crystal  symmetry  case  theory  remark  result
chlorine interstitial in a-In2O3  -  at a site where it relaxes in charge state -1 to a chloride ion with Cl–In bond lengths of 2.62, 2.68 and 2.88 Å, Fermi level at the CBM, relative to ½Cl2  DFT (r2SCAN)  a learned potential made the glass; not checked against measurements; one site in one model; a lower form exists; includes a lasting rearrangement of the glass  ΔEf (charge -1) -0.37 eV
cubic Y2O3  Ia-3  Fe on Y's site, charge +2, spin 3/2, on the Y site with 6 O at a mean 2.28 Å, about S6 symmetry  hybrid DFT (HSE06)  -  total spin population on the Fe atoms 3.30 electrons; total spin population on the O atoms -0.32 electrons; total spin population on the Y atoms 0.03 electrons
OH-terminated m-HfO2(001) (7.6 bridging OH nm⁻²)  -  Hf atom (in Cl2HHfO; bonded to O and 2 Cl, and to 3 O of the surface) of the adsorbed product of the step O-HfCl3* + H2O → O-HfCl2(OH)* + HCl (earlier: HfCl4 binds at O-H and loses Cl as HCl), adsorbate coverage of 0.95 per nm²  r2SCAN+rVV10  the product may have lower forms  hafnium–oxygen bond length 2.04 Å; minimum Hf–Cl bond length 2.39 Å; longest Hf–Cl bond 2.43 Å; distance from Hf to the nearest surface O atom 2.07 Å; maximum bond length r_max(Hf–O_surf) 2.14 Å; height along the surface normal, measured from the adsorbate-free slab's topmost heavy atom 1.0 Å
gaseous Mo(CO)3(py)  -  name: tricarbonyl(pyridine)molybdenum  ωB97M-V//ωB97X-D3(BJ)  not checked against measurements  EA_ad 1.32 eV
cubic ZnS  -  Au-on-Zn substitution, chemical potentials referenced to the elemental phases  rev-vdW-DF2 with HSE06 band edges  not checked against measurements  defect formation enthalpy with the Fermi energy at midgap 2.55 eV; q minimizing the formation energy E_f(q) at EF = Eg/2 above the VBM -1 e
WBr5 + HI → WBr4I + HBr (gas-phase protonolysis)  -  -  ωB97M-V//ωB97X-D3(BJ)  this method missed its lab check on activation energies; strong spin-orbit coupling is left out  ΔH‡(298 K) relative to separated reactants on the doublet surface 22.2 kJ/mol
non-polar orthorhombic (Pbcn) HfO2 with N on 1.56% of the anion sites and F on 1.56% of the anion sites  -  fully relaxed Hf32O62NF supercell  HSE06 on r2SCAN+rVV10 geometries  not checked against measurements  energy difference from the polar Pca2_1 phase, E − E(Pca2_1) 6.8 meV per formula unit
beta-Si3N4  -  H-on-N substitution, Wyckoff 2c N site on the threefold axis, charge state -2, H displaced off the site like an interstitial next to a vacancy, without free-carrier scattering, defect density 1×10^20 cm^-3  HSE06 (partly with r2SCAN force constants) + T-matrix and Boltzmann transport  the same calculation in r2SCAN missed its lab check on dopants that give free carriers; this method makes the pure crystal's conductivity far too high; rough, as an atom is too loosely held to be harmonic  average phonon-defect relaxation rate 1/τ at 2 THz, mass mismatch only 0.026 ns⁻¹; average phonon-defect relaxation rate 1/τ at 3 THz, mass mismatch only 0.17 ns⁻¹; average phonon-defect relaxation rate 1/τ at 4 THz, mass mismatch only 0.33 ns⁻¹; average phonon-defect relaxation rate 1/τ at 6 THz, mass mismatch only 2.1 ns⁻¹; average phonon-defect relaxation rate 1/τ at 8 THz, mass mismatch only 9.4 ns⁻¹; average phonon-defect relaxation rate 1/τ at 12 THz, mass mismatch only 16 ns⁻¹
freestanding (010)-oriented antipolar Pbca ZrO2 thin film with a thickness of 6 cation layers  -  Miller indices referred to a 10.1 × 5.3 × 5.1 Å cell, clean surface  PBEsol on r2SCAN+rVV10 geometries  not checked against measurements; it may have no barrier to the lower form; only metastable  E_surf (mean of both faces) 1.6 J/m2; total energy relative to the bulk m-phase (P21/c) 460.5 meV per cation; vacuum-level difference ΔE_vac between the two sides (absolute value) 0.00 eV
solid CoF2  P42/mnm  etch reaction CoF2(s) + 2 Hhfac(g) → Co(hfac)2(g) + 2 HF(g)  RPBE//r2SCAN+rVV10  only r2SCAN+rVV10 has a lab check's verdict; another spin state is close in energy  total reaction energy per atom removed 0.23 eV
perovskite SrZrO3 supercell of 8 formula units with 1 O replaced by N and another 1 by F  -  lowest-energy config. found, stress = 0, SG P1, pseudocubic a ≤ b ≤ c  r2SCAN+rVV10  not checked against measurements  a-axis length 4.091 Å; unit cell parameter b 4.097 Å; c-axis length 4.137 Å; formula-unit volume 69.33 Å3; mean bridging-anion bond angle between neighbouring octahedra 155.3 °; maximum absolute deviation of the lattice angles α, β, γ from 90° 0.4 °
(2×2)-O/Ru(0001) (0.25 ML, hcp hollow)  -  O atom (bonded to H and Si, and to Ru of the surface; donating an H bond to O) of intact adsorbed SiMe3(OH), adsorbate coverage of 0.99 per nm²  r2SCAN ΔSCF on r2SCAN+rVV10 geometries  not checked against measurements  core-level O 1s binding-energy shift (relative to O bonded to H and Si in gaseous SiMe3(OH), after adding the adsorbate-free surface's work function) -0.57 eV; initial-state part of the O 1s shift (relative to O bonded to H and Si in gaseous SiMe3(OH), after adding the adsorbate-free surface's work function) 2.19 eV; final-state (screening) part of the O 1s shift (relative to O bonded to H and Si in gaseous SiMe3(OH), after adding the adsorbate-free surface's work function) -2.76 eV